DFT results

Formula  System  Functional  Remark  Lower estimate of log10 of the relative uptake rate, W(110) vs. SiO₂, at T = 150 °C  Orders of magnitude by which uptake on W(110) is faster than on SiO₂ at 150 °C, upper limit
bare W(110) vs. a-SiO₂ (4.1 OH/nm²)  initial uptake of HfCl4 after the inhibitor acetic acid (100 Pa; a full layer wherever it stays), precursor supplied at 10 Pa  transition-state theory on optB88-vdW//r2SCAN+rVV10 (no better than guessing on published processes)  r2SCAN+rVV10 missed its lab check on sticking probabilities; first steps on ideal surfaces, not a film's selectivity; one patch of a glass that a learned potential made; the limits are for a further step that takes 1 s or no time; the slab has a lower form; this approach missed its lab check on selectivity; uptake on SiO2 may be too low; uptake on W(110) is rough  -23.3  -13.7